[GGA-PBEsol] Sc3Ru2PdIn3 (space group P-62m): lowest zone-centre optic mode frequency (negative when imaginary) = 64.85 1/cm
[SevenNet-l3i5+D3(BJ) (machine-learned potential)] In6P3As2Sb (space group P1), Ge substituting for As, 1 in 6: energy of substitution = 0.7 eV
[r2SCAN meta-GGA] Zr2AsN (space group #123), (110) facet, 5.0 Å thick film: calculated energy gap = 0.0 eV
[WC] Pd4Au3Al (space group #139), (100) facet, 8.2 Å thick film: WF = 4.9 eV
[MACE-MPA-0 (machine-learned potential)] SrCu3O4 (space group #65), neutral native copper interstitial (Cu(i)), 32-atom supercell, elemental reference states: defect formation energy = 1.0 eV
[BEEF-vdW] Ag4Br3I (space group #121), neutral missing bromine atom (v(Br)) (site 1 of 2), 32-atom supercell, elemental reference states: defect formation energy = 2.7 eV
[r2SCAN0] NaAgMnTe2 (space group #156), tellurium-site sulfur (S(Te)) (next to 1 Ag and 3 Mn), 1/12 substitution (remark: not the ground state): calculated widest DOS gap near the Fermi level E_F = 2.093 eV, calculated gap between the highest occupied and lowest unoccupied levels = 2.093 eV, total magnetization of the cell = 30 μ_B, maximum spin magnetic moment on a single atom = 4.699 μ_B
[r2SCAN meta-GGA] RbLiGeF6 (space group #149) (remark: doubtful): harmonic mean of the directional hole effective masses = 8.226 m_e
[r2SCAN meta-GGA] RhPt3 (space group I4/mmm), (100) surface, 3.9 Å film (remark: doubtful): mean density of states in a window of roughly ±0.2 eV centred on E_F = 1.292 states/eV per atom
[r2SCAN meta-GGA] CaCu4Zn4, film, in (101) orientation,, with a thickness of about 11 Å, orientation given in the ordered crystal's own axes: WF = 4.2 eV
[TM] GaAl3As3Sb (space group #25), neutral fluorine in an interstitial position (F(i)), 32-atom supercell, elemental reference states (remark: doubtful: it includes the strain energy of another functional's geometry): defect formation energy = -3.2 eV
[GGA-PBEsol] Co3PdNi3 (space group #107), (100) facet, 3.8 Å thick film: WF = 4.5 eV